Calculated properties

[DFT (LDA)] Pd₇Cu (space group Fm-3m, No. 225): bulk modulus = 228 GPa
[DFT-PBEsol] CsYO₂ (space group P6₃/mmc, No. 194), at p = 10 GPa: bulk modulus = 132 GPa
[SevenNet-l3i5 (machine-learned potential)] VCrC (space group P-31m, No. 162): bulk modulus = 239 GPa
[DFT-PBEsol] Sc₂GeTe₄ (space group Fd-3m, No. 227): bulk modulus = 43 GPa